formula, space group, theory, result, observed
Au-Hg-Tl-Bi compound Au₂HgTl₂Bi, R3m, r2SCAN, magnetization M 0.00 μ_B/atom, -
TlF, Pbcm, vdW-DF-cx, E_form -1.71 eV/atom, "formation enthalpy -325.5 kJ/mol (rhomb, 298 K)"
TlI, P63/mmc, r2SCAN+rVV10, ρ_calc 6.51 g/cm3; energy relative to competing phases 23 meV atom⁻¹; energy of cohesion 2.58 eV/atom, "TlI (Cmcm): density 7.1 g/cm³ (298 K), cohesive energy 2.1 eV per atom"
YBC, C2/m, r2SCAN+rVV10, ρ_calc 4.46 g/cm3; energy of cohesion 6.71 eV/atom; density of states at the Fermi energy 0.205 per eV per atom, -